glassy Ga2O3, O atom (bonded to 3 Ga; 3.10 Å from the defect) at an O vacancy (charge +2; the missing O was bonded to 3 Ga; nearest metals Ga at 2.1 Å, Ga at 2.1 Å, Ga at 2.3 Å, Ga at 2.7 Å and Ga at 3.1 Å); r2SCAN (remark: such values missed their lab check; a learned potential made the glass); ¹⁷O quadrupole coupling C_Q (eQV_zz/h): 3.92 MHz; asymmetry parameter η of the electric field gradient tensor: 0.55
the reaction CH3CO* → CH3* + CO* on Mo(110); harmonic transition-state theory on optB88-vdW//rev-vdW-DF2 (remark: the same calculation in rev-vdW-DF2 missed its lab check on barriers); log10 of the forward rate constant in s⁻¹ at 200 °C: -0.7; log10 of the forward rate constant in s⁻¹ at 300 °C: 1.8; log10 of the forward rate constant in s⁻¹ at 400 °C: 3.5; base-10 logarithm of the per-site reverse rate constant in s⁻¹ at 300 °C and unit coverages: 0.8